Simulation summary

Task: estimate the transition-state theory on rev-vdW-DF2//r²SCAN+rVV10 result for the reaction O-H* + MoO2Cl2 → O-MoO2Cl* + HCl at a full inhibitor layer of acetylacetone (enol) (bound by Hacac + OH* → C5H7O2* + H2O; 3.0 per nm²) on hydroxylated m-ZrO2(-111), bridging OH coverage 4.5 nm⁻² (1.33 nm² cell, gas at 10 Pa) (remark: not checked against measurements; with estimated vibrations).
Answer: log10 of the net rate per site in s⁻¹ at 250 °C, ignoring competing reactions -7.2, log10 of the net rate per site in s⁻¹ at 400 °C, ignoring competing reactions -6.0 and log10 of the net rate per site in s⁻¹ at 550 °C, ignoring competing reactions -5.1

Q: What does DFT-HSE06 give for substitutional Mn on the Ga site in InGaZnO4 (P2/m) (Ga and Zn ordered in rows, charge 0, spin 2, about Cs symmetry, nucleus: Ga with 5 O at 1.90 to 2.08 Å, 3.03 Å from the atom with the most spin)?
A: The e²qQ/h for ⁶⁹Ga is 9.85 MHz, the EFG asymmetry (V_xx − V_yy)/V_zz is 0.43, the integrated spin magnetization in the atom's Voronoi volume is 0.004 electrons, the s-orbital spin population in the atom's PAW sphere is 0.003 electrons and the p-projected spin magnetization within the atom's PAW sphere is 0.002 electrons.

Q: What does optB88-vdW//r²SCAN+rVV10 give for the reaction [C4H4S]* + Ru(tmm)(CO)3 → [C4H4S]Ru(tmm)(CO)2* + CO (Ru(tmm)(CO)3 = tricarbonyl(trimethylenemethane)ruthenium) at a full inhibitor layer of thiophene (bound by thiophene → C4H4S*; 2.5 per nm²) on clean Ru(0001) (1.57 nm² cell) (remark: not checked against measurements)?
A: The reaction energy from the separated reactants to the adsorbed products is -1.50 eV.

Q: What does rev-vdW-DF2 give for gaseous Sc(C5H5)3 (from the crystal with space group P212121, 4 formula units per primitive cell, hypothetical packing copied from the Yb analogue)?
A: The molecular dipole moment is 0.04 D, the lowest harmonic vibrational wavenumber is 63 cm-1 and the d_avg(Sc–C) is 2.576 Å.

Q: What does RPBE ΔSCF on r²SCAN+rVV10 geometries give for a surface Mo atom (bonded to 2 O and 10 Mo, and to Cl of the adsorbate; 1.1 Å below the adsorbate-free surface's top heavy atom; one of 2 alike) beside reacted MoCl5 (split into Cl4Mo (on Mo and O) and Cl (on Mo)) on Mo(110), with half a layer of O in threefold hollows (2×1) (coverage 0.89 per nm²) (remark: its lab check passed, but had no case like this; other products may be lower)?
A: The E_B(Mo 3d5/2) (E_F = 0, calibrated to one experimental line) is 228.20 eV and the Mo 3d5/2 relative binding energy (substrate line set to zero) is 0.30 eV.

Task: estimate the DFT-PBEsol result for N at an interstitial site of the Σ5 (310)[001] symmetrical tilt boundary in CsCl-structured NiAl (one solute atom per 0.78 nm²) (remark: not checked against measurements).
Answer: Δ(2γ_int) per solute atom in the Rice-Wang model, solute at its most stable site on either fracture surface (negative = embrittling) -1.14 eV

Task: estimate the PBEsol ΔSCF on r²SCAN+rVV10 geometries result for a surface O atom (bonded to H and Si, and to Ta of the adsorbate; level with the adsorbate-free surface's top heavy atom) beside the adsorbed product of the step O-TaCl4* + H2O → O-TaCl3(OH)* + HCl (earlier: TaCl5 binds at O-H and loses Cl as HCl) on low-cristobalite SiO2 (101) facet terminated by single silanols at 4.9/nm² (coverage 0.61 per nm²) (remark: its lab check passed, but had no case like this; the product may have lower forms).
Answer: O 1s core-level binding energy (CLBE, from the surface's pre-adsorption vacuum level, aligned to one measured peak) 539.50 eV and O 1s relative binding energy (substrate line set to zero) 1.56 eV

Q: What does transition-state theory on PBE0-D3(BJ) give for the gas-phase reaction SbBr3 + HF → SbFBr2 + HBr (remark: not checked against measurements; the barrier from the reactants' complex may be much higher)?
A: The log10 k_eff (s⁻¹) per molecule at 100 Pa co-reactant pressure and 200 °C is -3.2, the log10 k_eff (s⁻¹) per molecule at 100 Pa co-reactant pressure and 300 °C is -2.1 and the log10 k_eff (s⁻¹) per molecule at 100 Pa co-reactant pressure and 400 °C is -1.3.

Q: What does TASK give for interstitial H near the Si0.5Ge0.5/Si(001) heterointerface, Si0.5Ge0.5 coherent with the Si substrate (7.4 Å into the Si0.5Ge0.5 from interface 1, bonded to 1 Ge + 1 Si at charge +1, bonded to 1 Si at charge -1) (remark: one site in one model; shallow levels aren't counted)?
A: The stable charge state q at E_F = E_V (Si0.5Ge0.5) is 1 e and the thermodynamically stable charge state at E_F = E_CBM in Si0.5Ge0.5 is -1 e.

Task: estimate the DFT-HSE06 result for Cu at a substitutional site in diamond cubic Si (Fd-3m) (charge +1, spin 1, about C3v symmetry, nucleus: Si with 4 Si at 2.35 to 2.36 Å, 3.85 Å from the atom with the most spin, mean of 6 alike) (remark: the ground state is unsure; the isotropic part lacks core polarization).
Answer: isotropic ²⁹Si hyperfine parameter A_iso -2.81 MHz and silicon-29 dipolar hyperfine coupling constant (A∥ − A_iso)/2 -2.28 MHz

Task: estimate the DFT-r2SCAN result for an O atom (bonded to 4 In; 2.66 Å from the defect) at an O vacancy holding one H (charge +1; as H on metal; the missing O was bonded to 2 In and 2 Ga; nearest metals Ga at 2.1 Å, In at 2.2 Å, In at 2.2 Å, Ga at 2.4 Å and In at 3.5 Å) in amorphous In-Ga-Zn oxide (In:Ga:Zn = 3:2:1) (remark: such values missed their lab check; a learned potential made the glass).
Answer: oxygen-17 quadrupolar coupling C_Q -1.85 MHz and electric-field-gradient (EFG) asymmetry η 0.47

Q: What does binary-encounter-Bethe (BEB) theory on Hartree-Fock orbitals with an ωB97M-V threshold give for gaseous MoOCl(OiPr) (name: chloro(isopropoxo)oxomolybdenum) (remark: not checked against measurements; Hartree-Fock's electronic state may differ from DFT's)?
A: The electron collisional ionisation rate coefficient in a Maxwellian plasma with kT_e = 2 eV is 2.6e-16 m³/s, the electron collisional ionisation rate coefficient in a Maxwellian plasma with kT_e = 3 eV is 2.3e-15 m³/s, the electron collisional ionisation rate coefficient in a Maxwellian plasma with kT_e = 5 eV is 1.8e-14 m³/s and the electron collisional ionisation rate coefficient in a Maxwellian plasma with kT_e = 10 eV is 1e-13 m³/s.

Q: What does rev-vdW-DF2//r²SCAN+rVV10 give for the reaction HCl(g) → HCl(surface, split or whole) on HCl/GaN(10-10) (9.1 molecules nm⁻² adsorbed on the clean surface) (0.99 nm² cell) (remark: not checked against measurements; a rebuilt layer, which a real surface needn't reach)?
A: The avg. reaction energy, zero to current coverage is -2.03 eV and the average ΔE of reaction over the coverage range from 6.1 per nm² to the present coverage is -0.56 eV.

Q: What does PBE0-D3(BJ)//ωB97X-D3(BJ) give for cleavage of the Hf(NH2)–Cl bond in gas-phase HfCl(NH2) (remark: not checked against measurements; the spin-orbit correction may lower a closed shell slightly too much)?
A: The BDE at 0 K is 5.20 eV.

Task: estimate the r²SCAN+rVV10 result for pseudomorphic Rh on TiN(111), with a full layer of O in the places of the next N (2 monolayers) (remark: an idealized termination).
Answer: WF 4.63 eV, d_min(first layer–O_sub) 2.17 Å, net Bader charge per atom of the first layer 0.21 e, magnitude of the Hirshfeld spin moment per top-layer atom 1.61 μ_B and d-band center of the topmost atomic layer (E_F = 0) -1.63 eV

Q: What does RPBE give for the bcc Mo(110) / Ti-terminated Mn5Si3-type Ti5Si3(10-10) junction (listed from the bottom up, matched at 11:2 surface cells, strained by up to 1.1%, each crystal's close-packed rows turned from the last one's by 8°) (remark: the same calculation in r2SCAN missed its lab check; an idealized interface)?
A: The work of adhesion between the lower Mo and the upper Ti5Si3 is 3.62 J m-2.